First-principles data

compound, space group, case, theory, remark, result
MgRuSi4, Fmmm, "neutral Si interstitial, 24-atom cell", WC, "doubtful: the cell, or its vacuum, may be too small for this result", density of states within about 0.4 eV of the Fermi level 0.253 states/eV per atom
rhombohedral MnB2TiO6, R-3, "Al incorporated on the B sublattice, 12.5% Al-doped", HSE06, -, lattice constant a 4.730 Å; lattice constant c 15.03 Å; mean distance from the doped site to its 3 nearest neighbours 1.796 Å; change in volume per atom 1.555 %